Calculated properties

Task: estimate the MACE-MPA-0 (machine-learned potential) result for HfRhSi (space group P-62m).
Answer: volume 16 Å³ per atom

Q: What does PBEsol give for PbSbAsO6 (space group P312)?
A: The theoretical energy band gap is 1.9 eV.

Q: What does PBE give for MnFePdNi3Pt2 (space group Amm2)?
A: The volume is 13 Å³ per atom.

Q: What does PBEsol give for the (001) face of LiSbS2 (space group C2/c) (8.2 Å film)?
A: The electron affinity χ is 4.0 eV.

Task: estimate the PBE result for LuAlO3 (lutetium aluminum oxide) (space group R32).
Answer: volume 11 Å³ per atom

Q: What does SevenNet-l3i5 (machine-learned potential) give for ordered PbS0.2Se0.8 (space group Immm) (remark: without LO-TO splitting)?
A: The maximum zone-center phonon frequency (no LO-TO splitting) is 174 1/cm.

Task: estimate the AM05 result for the (101) surface of Nb4CoSi (space group P4/mcc) (7.7 Å film) (remark: doubtful: it includes the strain energy of another functional's geometry).
Answer: surface energy γ 2.8 J m-2

Q: What does HSE06@PBE give for a (001) film of Na3PS4 (about 14 Å thick (on the ordered crystal's own axes))?
A: The theoretical smallest direct gap is 3.563 eV.

Task: estimate the PBE result for a Cd_Cu center in intermetallic PtCuAl4 (space group P4/mmm) (1 in 4) (remark: doubtful: it includes the strain energy of another functional's geometry).
Answer: energy of substitution 1.1 eV

Q: What does PBE give for the (111) face of L12 PdCu3 (6.4 Å film)?
A: The electron work function is 5.0 eV.

Task: estimate the PBEsol result for the (100) face of KAg2AsO4 (space group I-42m) (11.8 Å film).
Answer: surface energy γ 0.3 J m-2

Q: What does LDA give for an In_Ga (q = 0) center (next to 1 In and 3 Se) in ordered In0.5Ga0.5Se0.75Te0.25 (space group P3m1) (32-atom cell, from the pure elements) (remark: doubtful: it includes the strain energy of another functional's geometry)?
A: The ΔEf is -0.1 eV.

Task: estimate the r2SCAN result for the (100) face of SrCu2Sb2 (strontium copper antimonide) (space group P4/nmm) (6.8 Å film).
Answer: average distance from each atom to its closest neighbor 2.754 Å, height difference between the highest and lowest nuclei in the film 4.942 Å and minimum interatomic distance 2.555 Å

Q: What does TPSS give for L10 PdPt (remark: doubtful)?
A: The near-Fermi-level density of states (DOS, window half-width ≈ 0.4 eV) is 1.513 states/eV per atom.

Q: What does LDA give for the (110) face of intermetallic RhCuAl2 (space group P4/mmm) (4.2 Å film) (remark: doubtful: it includes the strain energy of another functional's geometry)?
A: The surface energy γ is 2.0 J m-2.

Q: What does PBE give for the (11-20) face of Ti2N (titanium nitride) (space group R-3m) (6.0 Å film)?
A: The electron work function is 3.1 eV.